First-principles data

We ran GLLB-SC on HfZr2O6 [C2] (+2.4% uniaxial strain along [100]) and found that its mean electron mass is 0.68 m_e.
When zinc-blende aluminum phosphide (biaxial ε∥ = +1.6%, (111) plane) is calculated with PBE, the mean electron mass is 0.34 m_e.